monoclinic HfO2 (space group P21/c), interstitial Ti, charge 0, atom: Ti with 6 O at 2.05 to 2.62 Å and 3 Hf at 2.49 to 2.84 Å, part of the defect | PBEsol ΔSCF on r²SCAN geometries (remark: such values missed their lab check, which had only other elements; the ground state's spin is unsure; less sure, as charge may have moved towards the hole) | core-level Ti 2p binding-energy shift (relative to Ti on Hf's site at charge 0) -4.84 eV
diffusion of Sn through the fcc Ir lattice | r2SCAN (remark: this method missed its lab check) | migration barrier of the pair of substitutional Sn and a vacancy on Ir sites 2.67 eV
bixbyite In$_{2}$O$_{3}$ (space group Ia$\bar{3}$), $\mathrm{C_{O}}$–$\mathrm{H_{i}}$ pair, net spin 1 μB at charge +2 and 0 μB at charge +1 | r2SCAN (remark: it has rearranged away from the named sites; one charge is never the lowest (negative U); such barriers missed their lab check, and real ones can be far lower) | classical capture barrier from the configuration-coordinate curves (electron capture at charge +2) 0.12 eV
β-Ga$_{2}$O$_{3}$ (space group C2/m), $\mathrm{Co_{Ga}}$, on the Ga site with 6 O neighbours at a mean 2.00 Å, net spin 1 μB at charge +1 and 0 μB at charge 0 | DD-r²SCAN + one-dimensional multiphonon theory with HSE06 coupling (remark: the spin is unsure; a lower electronic state was found; the host also self-traps holes; such values missed their lab check badly, and real capture can be far faster) | direct multiphonon capture cross-section at 300 K (hole capture at charge 0) 6e-18 cm²